MgNaP in P6₃/mmc, hexagonal / DFT (r2SCAN) / volume 21.1 Å³ per atom
Rb2LiLaH5 in P4/nmm / DFT-PBE / volume 18.2 Å³ per atom
Au₄K₃ in R3̄m, rhombohedral / DFT (r2SCAN) / volume 29.5 Å³ per atom
Ni₃FeNdB in Cmmm, orthorhombic / DFT (r2SCAN) / volume 13.0 Å³ per atom